formula & system & functional & remark & C_Q(²H) [MHz] & quadrupolar asymmetry parameter η$_Q$ \\
\hline
a-InGaZnO (In:Ga:Zn = 3:1:1) & H atom (neighbours Ga at 1.62 Å (which has 3 O), In at 2.02 Å (4 O); nearest O at 2.67 and 2.78 Å) at an O vacancy holding two H (charge +2; as one H on metal and a hydroxyl; the missing O was bonded to 2 In and 1 Ga; nearest metals Ga at 1.7 Å, In at 2.3 Å, In at 2.9 Å, In at 3.3 Å and Zn at 3.4 Å) & HSE06 on r2SCAN geometries & such values missed their lab check, which had only other elements; a learned potential made the glass; includes a lasting rearrangement of the glass & 0.070 & 0.30 \\
amorphous In-Ga oxide (In:Ga = 1:2) & H atom (of a hydroxyl; nearest O at 1.003 and 1.65 Å; its O has Ga at 1.91 Å (which has 5 O), Ga at 2.07 Å (5 O), In at 2.31 Å (6 O)) at interstitial H (charge +1; as a hydroxyl; nearest metals Ga at 2.3 Å, Ga at 2.5 Å, Ga at 2.6 Å, In at 2.8 Å and In at 2.9 Å) & LAK on r2SCAN geometries & such values missed their lab check, which had only other elements; a learned potential made the glass & 0.178 & 0.02 \\